Computed values

Compound; Space group; Theory; net magnetization [μB/atom]
rhombohedral SiHS; R3; DFT-r2SCAN; 0.0
monoclinic Mn2CoGe2; P21/m; DFT-r2SCAN; 0.0
tetragonal YOBr; P4/nmm; optB86b-vdW; 0.0
hexagonal Sc3Al; P63/mmc; DFT-PBE; 0.2
monoclinic Ti2O2F; C2/c; DFT-r2SCAN; 0.0
tetragonal Y2Si2O7; P41212; DFT-r2SCAN; 0.0
tetragonal ordered Rb1.5Li0.5O; P42/mnm; DFT-r2SCAN; 0.0
hexagonal KYZnO3; P63mc; DFT-HSE06; 0.0
tetragonal Mg3CrS4; I4/mcm; r2SCANh; 0.5
tetragonal Ba2VSi2O7Br; P4bm; r2SCAN+U; 0.0
orthorhombic NaMnCl4; Fdd2; r2SCAN+U; 0.7
B1 AgF; -; DFT-HSE06; 0.0